Computed values

DFT-r2SCAN run on ordered ZnS₀.₅Se₀.₅ (I-42d, No. 122), -0.5% biaxial strain in the (110) plane (remark: without LO-TO splitting) finished: highest optical phonon frequency at Γ = 316 cm⁻¹
DFT-HSE06 run on CdSe (Fm-3m, No. 225), -1% biaxial strain in the (001) plane (remark: without LO-TO splitting) finished: highest optical phonon frequency at Γ = 99 cm⁻¹ [measured: unstrained CdSe (wurtzite, P63mc): zone-centre TO phonon 21 meV (300 K, E1)]
DFT-PBEsol run on CrB-type YSi, -1.6% uniaxial strain along [100] (remark: without LO-TO splitting) finished: highest optical phonon frequency at Γ = 348 cm⁻¹
DFT-PBEsol run on hexagonal Al₄SiC₄, +3% uniaxial strain along [1-100], other dimensions held (remark: without LO-TO splitting) finished: highest optical phonon frequency at Γ = 883 cm⁻¹